SnZrPtSe6, two-dimensional structure by r2SCAN -> CBM depth below vacuum 5.02 eV